DFT results

orthorhombic SrCaPb intermetallic [Pnma]
functional: r²SCAN
maximum phonon wavenumber: 190 1/cm
mean phonon frequency: 102 1/cm
Debye temp. (from avg. phonon frequency): 195 K
largest phonon DOS gap: 29 1/cm
ZPE: 18.9 meV per atom
c_v at 298 K: 0.218 J/(g K)

Pu2C3-type Y₂C₃
functional: r²SCAN + spin-orbit coupling
remark: The undoped crystal's own electrons and holes change the coefficient by 10 μV/K or more up to 10²¹ per cm³ at 300 K, up to 10²¹ at 600 K and up to 10²¹ at 900 K, and the second set's often at heavier doping and lower temperature too. Those values, of which some even have their sign reversed, hang on the overlap, and on giving electrons and holes the same relaxation time. r2SCAN can close a real gap. HSE06 gives these bands no gap
thermoelectric power of the undoped crystal at 300 K with density-of-states scattering: -36 uV/K
thermoelectric power of the undoped crystal at 600 K with density-of-states scattering: -55 uV/K
thermoelectric power of the undoped crystal at 900 K with density-of-states scattering: -54 uV/K

monoclinic BaTi(PO₄)₂ [C2/m]
functional: r²SCAN
P–O nearest-neighbor distance: 1.51 angstrom
Ti–O nearest-neighbor distance: 1.89 angstrom
Ba–O nearest-neighbor distance: 2.81 angstrom

monoclinic MgNiP₄O₁₂ [C2/c]
functional: r²SCAN+U and HSE06
ε_s: 5